Relaxed structures from a DFT study of the reaction O-SiH2(NHtBu)* + iPrOH → O-SiH2(OiPr)* + tBuNH2 (co-reactant's ligand exchange; following O-H* + SiH2(NHtBu)2 → O-SiH2(NHtBu)* + tBuNH2; the grafted Si is bonded to one O of the surface) on α-cristobalite SiO2(101) with 4.9 single silanols per nm²

They can include metastable forms, forms that only their symmetry keeps from distorting, and reference structures, such as a clean host or a free molecule. Many lattices were held, and may come from another functional. Learned potentials proposed many of the starting structures, and made any amorphous part.

A slab (3 C, 24 H, 65 O and 33 Si atoms), relaxed in r2SCAN+rVV10 with the first 40 atoms held:
125
Lattice="12.8567 0 0 -2.0524 12.6918 0 0 0 25" pbc="T T F"
H 7.08 2.814 6
H 3.353 5.987 6
H -0.375 9.16 6
H 8.755 12.333 6
H 1.73 0.184 6.474
H 10.859 3.357 6.474
H 7.132 6.53 6.474
H 3.405 9.703 6.474
O 5.86 1.102 7.332
O 2.133 4.275 7.332
O 11.262 7.448 7.332
O 7.535 10.621 7.332
Si 6.589 2.542 7.355
Si 2.862 5.715 7.355
Si -0.866 8.888 7.355
Si 8.264 12.061 7.355
Si 2.254 0.295 7.843
O 9.267 0.518 7.774
Si 11.383 3.467 7.843
O 5.539 3.691 7.774
Si 7.656 6.64 7.843
O 1.812 6.864 7.774
Si 3.929 9.813 7.843
O 10.941 10.037 7.774
O 0 2.816 7.898
O 9.129 5.989 7.898
O 5.402 9.162 7.898
O 1.675 12.335 7.898
Si 5.232 0.017 8.345
O 2.383 1.84 8.29
Si 1.505 3.19 8.345
O 11.512 5.013 8.29
Si 10.634 6.363 8.345
O 7.785 8.186 8.29
Si 6.907 9.536 8.345
O 4.058 11.358 8.29
O 7.806 2.577 8.414
O 4.078 5.75 8.414
O 0.351 8.923 8.414
O 9.481 12.096 8.414
Si 9.108 1.722 8.849
O 10.409 2.678 8.864
Si 5.378 4.89 8.853
O 6.68 5.847 8.866
Si 1.651 8.067 8.855
O 2.956 9.019 8.867
Si 10.777 11.238 8.852
O -0.773 12.19 8.867
O 5.267 0.641 9.831
O 1.537 3.834 9.822
O 10.668 7.008 9.821
O 6.906 10.161 9.834
O 5.182 4.3 10.346
O 10.543 10.672 10.347
O 8.931 1.156 10.351
O 1.449 7.511 10.36
O 0.105 2.139 11.221
O 9.172 5.354 11.204
O 1.751 11.665 11.242
Si 4.595 0.386 11.272
Si 0.871 3.568 11.261
Si 9.98 6.759 11.252
O 5.46 8.53 11.31
Si 6.257 9.942 11.294
O 3.571 1.598 11.584
O -0.164 4.762 11.596
O 8.97 7.971 11.586
O 5.263 11.168 11.633
Si 9.412 1.392 11.88
Si 5.653 4.511 11.883
Si 1.915 7.699 11.901
Si 11.052 10.854 11.873
O -0.332 10.223 12.035
O 10.877 0.77 12.14
O 7.132 3.911 12.129
O 3.383 7.078 12.135
O 9.536 2.96 12.249
O 5.761 6.079 12.247
O 2.023 9.253 12.336
O -1.671 12.415 12.278
O 5.745 0.416 12.41
Si 12.431 1.118 12.372
O 2.027 3.589 12.393
Si 8.672 4.32 12.355
O 11.131 6.746 12.391
Si 4.927 7.454 12.405
O 7.437 9.96 12.401
Si 1.19 10.642 12.376
Si 3.344 2.71 12.741
Si -0.401 5.885 12.741
O 8.347 0.639 12.829
O 4.611 3.713 12.835
O 0.862 6.892 12.833
Si 8.745 9.077 12.751
O 10.023 10.067 12.845
Si 5.05 12.303 12.77
O -0.187 1.827 13.824
O 8.892 5.03 13.81
O 1.33 11.391 13.807
O 5.098 8.055 13.905
O 3.002 1.957 14.146
H 3.293 1.037 14.222
H 0.724 1.788 14.154
H 9.794 4.979 14.158
O -0.735 5.153 14.16
H 8.685 7.407 14.24
H 6.005 8.196 14.211
O 8.411 8.33 14.158
O 4.889 11.621 14.21
H -0.42 4.246 14.267
H 1.901 10.975 14.494
H 1.236 8.566 14.848
O 3.05 10.346 15.621
Si 4.565 11 15.664
C 1.319 8.714 15.926
H 3.437 8.35 15.967
H 5.54 9.944 16.009
H 0.603 9.482 16.235
C 2.725 9.107 16.319
H 1.047 7.773 16.412
H 4.6 12.101 16.647
C 2.868 9.31 17.815
H 3.886 9.602 18.089
H 2.178 10.086 18.159
H 2.636 8.381 18.342

A slab (3 C, 24 H, 65 O and 33 Si atoms), relaxed in r2SCAN+rVV10 with the first 40 atoms held:
125
Lattice="12.8567 0 0 -2.0524 12.6918 0 0 0 25" pbc="T T F"
H 7.08 2.814 6
H 3.353 5.987 6
H -0.375 9.16 6
H 8.755 12.333 6
H 1.73 0.184 6.474
H 10.859 3.357 6.474
H 7.132 6.53 6.474
H 3.405 9.703 6.474
O 5.86 1.102 7.332
O 2.133 4.275 7.332
O 11.262 7.448 7.332
O 7.535 10.621 7.332
Si 6.589 2.542 7.355
Si 2.862 5.715 7.355
Si -0.866 8.888 7.355
Si 8.264 12.061 7.355
Si 2.254 0.295 7.843
O 9.267 0.518 7.774
Si 11.383 3.467 7.843
O 5.539 3.691 7.774
Si 7.656 6.64 7.843
O 1.812 6.864 7.774
Si 3.929 9.813 7.843
O 10.941 10.037 7.774
O 0 2.816 7.898
O 9.129 5.989 7.898
O 5.402 9.162 7.898
O 1.675 12.335 7.898
Si 5.232 0.017 8.345
O 2.383 1.84 8.29
Si 1.505 3.19 8.345
O 11.512 5.013 8.29
Si 10.634 6.363 8.345
O 7.785 8.186 8.29
Si 6.907 9.536 8.345
O 4.058 11.358 8.29
O 7.806 2.577 8.414
O 4.078 5.75 8.414
O 0.351 8.923 8.414
O 9.481 12.096 8.414
Si 9.108 1.722 8.849
O 10.409 2.678 8.864
Si 5.378 4.89 8.853
O 6.679 5.847 8.866
Si 1.651 8.067 8.857
O 2.956 9.019 8.866
Si 10.776 11.238 8.851
O -0.773 12.189 8.867
O 5.274 0.638 9.833
O 1.536 3.833 9.823
O 10.668 7.009 9.821
O 6.907 10.164 9.833
O 8.931 1.154 10.35
O 5.181 4.295 10.344
O 10.532 10.671 10.343
O 1.454 7.52 10.367
O 0.096 2.142 11.222
O 9.171 5.353 11.202
O 1.749 11.655 11.225
Si 4.594 0.375 11.269
Si 0.87 3.567 11.262
Si 9.978 6.757 11.251
O 5.458 8.524 11.291
Si 6.253 9.937 11.289
O 3.57 1.588 11.578
O -0.158 4.767 11.599
O 8.967 7.968 11.585
O 5.259 11.161 11.634
Si 9.408 1.391 11.879
Si 5.648 4.505 11.881
Si 1.912 7.711 11.912
Si 11.042 10.854 11.868
O -0.343 10.22 12.02
O 10.871 0.768 12.145
O 7.129 3.911 12.131
O 9.533 2.959 12.248
O 5.751 6.073 12.241
O 3.381 7.093 12.153
O -1.677 12.415 12.272
O 5.734 0.394 12.42
Si 12.426 1.118 12.372
O 2.028 3.58 12.392
Si 8.67 4.319 12.353
O 11.128 6.745 12.39
Si 4.931 7.456 12.401
O 2.013 9.264 12.353
O 7.43 9.952 12.4
Si 1.174 10.648 12.368
Si 3.343 2.697 12.737
Si -0.402 5.889 12.744
Si 8.741 9.075 12.749
O 8.338 0.639 12.824
O 4.609 3.702 12.832
O 0.857 6.899 12.84
O 10.015 10.068 12.843
Si 5.049 12.294 12.773
O -0.188 1.822 13.825
O 8.893 5.03 13.808
O 1.278 11.418 13.792
O 5.137 8.068 13.891
O 3.004 1.935 14.139
H 3.256 1.001 14.185
H 0.725 1.786 14.151
H 9.798 4.984 14.15
O -0.741 5.156 14.16
H 8.682 7.405 14.24
H 6.05 8.208 14.177
O 8.407 8.328 14.158
O 4.91 11.61 14.215
H -0.42 4.252 14.272
H 1.934 11.085 14.453
H 2.282 8.052 15.042
O 2.992 10.54 15.616
Si 4.565 11.029 15.68
H 5.462 9.905 16.015
C 2.57 8.195 16.085
H 3.627 7.939 16.182
H 1.251 9.86 16.389
C 2.313 9.622 16.518
H 1.983 7.508 16.701
H 4.711 12.121 16.666
C 2.714 9.892 17.955
H 3.771 9.657 18.116
H 2.54 10.936 18.224
H 2.132 9.26 18.63

A slab (3 C, 24 H, 65 O and 33 Si atoms), relaxed in r2SCAN+rVV10 with the first 40 atoms held:
125
Lattice="12.8567 0 0 -2.0524 12.6918 0 0 0 25" pbc="T T F"
H 7.08 2.814 6
H 3.353 5.987 6
H -0.375 9.16 6
H 8.755 12.333 6
H 1.73 0.184 6.474
H 10.859 3.357 6.474
H 7.132 6.53 6.474
H 3.405 9.703 6.474
O 5.86 1.102 7.332
O 2.133 4.275 7.332
O 11.262 7.448 7.332
O 7.535 10.621 7.332
Si 6.589 2.542 7.355
Si 2.862 5.715 7.355
Si -0.866 8.888 7.355
Si 8.264 12.061 7.355
Si 2.254 0.294 7.843
O 9.266 0.518 7.774
Si 11.383 3.467 7.843
O 5.539 3.691 7.774
Si 7.656 6.64 7.843
O 1.812 6.864 7.774
Si 3.929 9.813 7.843
O 10.942 10.037 7.774
O 0 2.816 7.898
O 9.129 5.989 7.898
O 5.402 9.162 7.898
O 1.675 12.335 7.898
Si 5.232 0.017 8.345
O 2.383 1.84 8.29
Si 1.505 3.19 8.345
O 11.512 5.013 8.29
Si 10.634 6.363 8.345
O 7.785 8.186 8.29
Si 6.907 9.536 8.345
O 4.058 11.358 8.29
O 7.806 2.577 8.414
O 4.078 5.75 8.414
O 0.351 8.923 8.414
O 9.48 12.096 8.414
Si 9.109 1.722 8.848
O 10.409 2.678 8.865
Si 5.378 4.89 8.854
O 6.679 5.848 8.866
Si 1.651 8.067 8.857
O 2.956 9.02 8.867
Si 10.776 11.238 8.851
O -0.773 12.189 8.868
O 5.274 0.639 9.833
O 1.536 3.833 9.824
O 10.667 7.012 9.82
O 6.904 10.164 9.834
O 8.936 1.151 10.348
O 5.185 4.295 10.345
O 10.533 10.67 10.344
O 1.455 7.511 10.363
O 0.101 2.144 11.229
O 9.164 5.363 11.202
Si 9.975 6.764 11.25
O 1.746 11.667 11.234
Si 4.596 0.384 11.271
Si 0.871 3.57 11.265
O 5.457 8.535 11.307
Si 6.255 9.945 11.295
O 3.576 1.6 11.581
O -0.16 4.768 11.601
O 8.969 7.979 11.583
O 5.264 11.172 11.643
Si 9.417 1.397 11.874
Si 5.655 4.51 11.882
Si 1.915 7.706 11.906
Si 11.048 10.854 11.867
O -0.339 10.216 12.018
O 10.877 0.769 12.147
O 7.133 3.911 12.134
O 9.544 2.967 12.229
O 5.76 6.079 12.236
O 3.383 7.085 12.15
O 2.023 9.263 12.33
O -1.669 12.414 12.269
O 5.737 0.404 12.422
Si 12.432 1.116 12.376
O 2.03 3.588 12.395
Si 8.675 4.322 12.351
O 11.126 6.751 12.389
Si 4.931 7.455 12.404
O 7.434 9.963 12.402
Si 1.179 10.643 12.366
Si 3.348 2.709 12.74
Si -0.404 5.894 12.741
O 8.343 0.658 12.823
O 4.613 3.714 12.836
O 0.857 6.901 12.835
Si 8.743 9.082 12.75
O 10.021 10.071 12.846
Si 5.056 12.312 12.776
O -0.18 1.81 13.834
O 8.905 5.021 13.809
O 1.29 11.391 13.8
O 5.119 8.051 13.903
O 3.01 1.949 14.143
H 9.812 4.977 14.145
H 3.28 1.021 14.202
H 0.733 1.775 14.155
O -0.75 5.171 14.162
H 6.028 8.184 14.206
O 8.405 8.336 14.158
O 4.926 11.648 14.229
H -0.394 4.285 14.302
H 8.705 7.424 14.256
H 1.922 11.015 14.461
H 1.197 8.537 15.084
H 2.82 7.815 15.157
O 3.046 10.41 15.556
Si 4.583 10.996 15.661
C 2.015 8.25 15.752
H 5.515 9.899 15.99
H 1.637 7.49 16.442
C 2.511 9.457 16.517
H 0.617 10.463 16.649
H 4.649 12.051 16.697
H 3.331 9.155 17.185
C 1.424 10.146 17.315
H 1.813 11.025 17.834
H 1.007 9.462 18.058

A slab (3 C, 24 H, 65 O and 33 Si atoms), relaxed in r2SCAN+rVV10 with the first 40 atoms held:
125
Lattice="12.8567 0 0 -2.0524 12.6918 0 0 0 25" pbc="T T F"
H 7.08 2.814 6
H 3.353 5.987 6
H -0.375 9.16 6
H 8.755 12.333 6
H 1.73 0.184 6.474
H 10.859 3.357 6.474
H 7.132 6.53 6.474
H 3.405 9.703 6.474
O 5.86 1.102 7.332
O 2.133 4.275 7.332
O 11.262 7.448 7.332
O 7.535 10.621 7.332
Si 6.589 2.542 7.355
Si 2.862 5.715 7.355
Si -0.866 8.888 7.355
Si 8.264 12.061 7.355
Si 2.254 0.295 7.843
O 9.267 0.518 7.774
Si 11.383 3.467 7.843
O 5.539 3.691 7.774
Si 7.656 6.64 7.843
O 1.812 6.864 7.774
Si 3.929 9.813 7.843
O 10.941 10.037 7.774
O 0 2.816 7.898
O 9.129 5.989 7.898
O 5.402 9.162 7.898
O 1.675 12.335 7.898
Si 5.232 0.017 8.345
O 2.383 1.84 8.29
Si 1.505 3.19 8.345
O 11.512 5.013 8.29
Si 10.634 6.363 8.345
O 7.785 8.186 8.29
Si 6.907 9.536 8.345
O 4.058 11.358 8.29
O 7.806 2.577 8.414
O 4.078 5.75 8.414
O 0.351 8.923 8.414
O 9.481 12.096 8.414
Si 9.109 1.722 8.85
Si 5.38 4.892 8.85
Si 10.775 11.236 8.85
O 10.41 2.678 8.865
O 6.68 5.85 8.865
Si 1.65 8.065 8.856
O 2.953 9.021 8.866
O -0.773 12.187 8.869
O 5.25 0.636 9.834
O 1.544 3.825 9.829
O 10.676 7.02 9.815
O 6.892 10.175 9.833
O 5.204 4.295 10.34
O 10.519 10.658 10.334
O 8.945 1.154 10.355
O 1.457 7.487 10.353
O 0.131 2.13 11.242
O 9.202 5.355 11.194
Si 9.997 6.766 11.248
Si 4.602 0.418 11.291
Si 0.886 3.563 11.274
O 5.458 8.557 11.32
Si 6.267 9.956 11.305
O 1.793 11.685 11.349
O 3.589 1.636 11.603
O -0.152 4.754 11.609
O 8.976 7.966 11.585
O 5.281 11.184 11.685
Si 11.068 10.824 11.848
Si 9.451 1.397 11.875
Si 5.697 4.535 11.865
Si 1.94 7.682 11.891
O -0.322 10.169 11.944
O 10.907 0.759 12.14
O 7.168 3.917 12.122
O 3.408 7.053 12.113
O 9.579 2.966 12.234
O 5.813 6.105 12.204
O -1.64 12.383 12.247
Si 8.71 4.322 12.347
O 2.054 9.242 12.289
O 5.781 0.492 12.4
Si 12.468 1.084 12.374
O 2.035 3.59 12.417
O 11.152 6.758 12.38
Si 4.944 7.456 12.401
O 7.462 9.968 12.395
Si 1.173 10.594 12.386
Si -0.385 5.894 12.74
Si 8.762 9.075 12.75
O 8.386 0.662 12.844
Si 3.384 2.761 12.754
O 4.65 3.762 12.828
O 0.888 6.882 12.832
O 10.049 10.051 12.841
Si 5.069 12.356 12.773
O -0.139 1.749 13.845
O 8.935 5.024 13.805
O 5.099 8.023 13.91
O 1.087 11.181 13.883
H 9.847 4.998 14.133
H 0.774 1.7 14.163
O 3.095 2.055 14.193
O -0.752 5.178 14.161
H 8.693 7.41 14.244
H 5.994 8.207 14.221
O 8.426 8.334 14.159
O 4.827 11.725 14.244
H -0.365 4.31 14.325
H 1.81 11.608 14.368
H 3.752 1.425 14.529
O 2.76 12.648 15.638
Si 4.351 12.166 15.728
H 2.183 0.237 15.983
H 7.23 0.594 16.228
H 0.594 11.304 16.506
H 3.678 2.243 16.646
H 4.43 10.997 16.627
C 0.638 12.362 16.768
C 4.119 0.145 16.921
C 4.221 1.598 17.341
H 5.261 1.929 17.383
H 2.576 12.205 17.663
H 0.099 12.517 17.705
H 3.784 1.725 18.335
